First-principles data

When As replacing Pt (As$_\text{Pt}$) in A15 Mo$_{3}$Pt (doped with 12.5% arsenic) is calculated with HSE12s, the N(E) within ~0.4 eV of E$_{F}$ is 0.734 states/eV per atom.
When Y$_{4}$GaScN$_{6}$ (space group C2/m) is calculated with PBEsol, the V/N is 13.1 Å³ per atom.
When CoNi2Al2 (space group R-3m) is calculated with PBEsol, the heat of formation is -0.24 eV/atom.
We ran HSE06 on MgNi$_{2}$Ga (space group P4/mmm) and found that its N(E) within ~0.2 eV of E$_{F}$ is 0.382 states/eV per atom and its mean carrier speed at the Fermi energy is 6.778 10⁵ m/s.
When manganese gallium oxide(010) surface (space group C2/m) (6.0-Å-thick slab) is calculated with r²SCAN+rVV10 (remark: not the ground state), the CBM depth below vacuum is 3.69 eV.
We ran r2SCAN on Si replacing C (Si$_\text{C}$) in Ti$_{6}$CSb$_{2}$ (space group P-62m) (sublattice concentration 1/6) and found that its substitution energy is -1.16 eV.
When a neutral Ta vacancy (Vac$_\text{Ta}$) (site 1 of 5) in Ta$_{5}$W$_{2}$VC$_{8}$ (space group Cm) (48-atom cell, μ$_{i}$ = μ$_{i}$(pure element)) is calculated with mBEEF (remark: doubtful: it includes the strain energy of another functional's geometry), the formation energy is 3.55 eV.
When ordered Bi$_{2}$S$_{2.5}$Se$_{0.5}$ (space group C2/m) is calculated with PET-OMat-S+D3(BJ) (machine-learned potential), the frequency of the lowest Γ-point optical mode (negative values denote imaginary frequencies) is 12.70 cm-1.
We ran rev-vdW-DF2 on Si replacing Al (Si$_\text{Al}$) in ordered CaGa$_{0.5}$Al$_{0.5}$ (space group Cmcm) (sublattice concentration 1/8) and found that its N(E) within ~0.4 eV of E$_{F}$ is 0.617 states/eV per atom.
We ran r2SCAN on Y substituting for Zn (site 2 of 3) in CdZn3O4 (space group Pm) (1 in 12) and found that its lattice parameter a is 5.429 Å, its b lattice parameter is 3.346 Å, its length of lattice vector c is 5.876 Å, its mean distance between the dopant and its 4 nearest neighbours is 2.139 Å and its relative variation of the volume per atom is 3.301 %.
We ran HISS on SrPtIn (space group P213) and found that its N(E) within ~0.4 eV of E$_{F}$ is 0.398 states/eV per atom.
When a (101) film of La3Ta2N6 (about 12 Å thick, with Cr for the outermost Ta) is calculated with r2SCAN, the net magnetic moment μ is 0.14 Bohr magnetons per atom.
When Ti$_{4}$Mo$_{2}$CoNi (space group I4/mmm) is calculated with r2SCAN, the V/N is 14.4 Å³ per atom.
We ran optB88-vdW on La$_{2}$CuIn$_{7}$ (space group P4mm) and found that its N(E) within ~0.4 eV of E$_{F}$ is 0.441 states/eV per atom.
When a neutral Te vacancy (site 3 of 4) in Cd4Hg3Se3Te4 (space group Cm) (42-atom cell, from the pure elements) is calculated with r2SCAN, the formation energy is 1.36 eV.
When W2Sn2Te5S3 (space group P1) is calculated with BEEF-vdW, the N(E) within ~0.4 eV of E$_{F}$ is 0.500 states/eV per atom.